Simulation summary

Task: estimate the r2SCAN+D3(BJ)-ATM result for a substitutional selenium impurity at the sulfur site (next to 4 Ba and 2 La) in Ba5La3S8 (R-3m) (1-in-16 replacement).
Answer: electronic density of states near the Fermi level (within about 0.4 eV) 0.342 states/eV per atom

Q: What does PET-OMAD-S (machine-learned potential) give for LaTi2Ga4 (I4/mmm)?
A: The mean atomic volume is 17.9 Å³ per atom.